DFT results

formula, space group, case, functional, calculated E_g [eV]
ordered Sc₀.₂₅Ga₀.₅Al₀.₂₅N, Cmmm, (010) in-plane biaxial strain of +2%, evGW0@r²SCAN, 1.41
ZnHgC4N4Se3S, P1, -, r²SCANh, 3.34